Simulation summary

We ran DFT-r2SCAN on Sc3FeRu4 (space group #123) and found that its electrons per atom (filled shells, Sc 3d) is 1.8, its band centre from the Fermi level (filled shells, Sc 3d) is -1.92 eV, its electrons per atom (filled shells, Fe 3d) is 6.4, its band centre from the Fermi level (filled shells, Fe 3d) is -3.50 eV, its electrons per atom (filled shells, Ru 4d) is 7.5 and its band centre from the Fermi level (filled shells, Ru 4d) is -1.92 eV.
When LiCoSe2 (space group #164) is calculated with DFT-r2SCAN, the distance to the next valence band is 0.18 eV.
We ran DFT-r2SCAN on CuMnSe2 (space group #115) and found that its field gradient Vzz (Cu) is -0.40 ×10²¹ V/m², its field gradient's asymmetry (Cu) is 0.00, its quadrupole coupling size (Cu) is 2.13 MHz, its highest NQR line (Cu) is 1.07 MHz, its field gradient Vzz (Mn) is -0.09 ×10²¹ V/m² and its field gradient's asymmetry (Mn) is 0.00.
When LaNiCuZn (space group #160) is calculated with DFT-r2SCAN, the mean Bader charge (La) is 1.37 e, the mean Bader charge (Ni) is -0.70 e, the mean Bader charge (Cu) is -0.56 e and the mean Bader charge (Zn) is -0.12 e.
We ran DFT-r2SCAN on PrPtF7 (space group #14) and found that its electron mass (at 7° from c) is 6.0 m_e, its electron mass (at 7° from the normal to the bc plane) is 24 m_e and its electron mass (along b) is 29 m_e.
We ran DFT-r2SCAN on ScPdCu (space group #63) and found that its states at the Fermi level per eV per atom of its element (Sc 3d) is 0.93, its states at the Fermi level per eV per atom of its element (Pd 4d) is 0.11 and its states at the Fermi level per eV per atom of its element (Cu 3d) is 0.19.
We ran r²SCAN+U on Rb2TlNiF6 (space group #148) and found that its electrons per atom (filled shells, Ni 3d) is 8.1, its band centre from the valence band top (filled shells, Ni 3d) is -2.88 eV, its electrons per atom (filled shells, F 2p) is 5.7 and its band centre from the valence band top (filled shells, F 2p) is -3.90 eV.
We ran DFT-r2SCAN on Sr5Ge7 (space group P-62m) and found that its mean interband ε2 from 800 to 2500 nm is 15.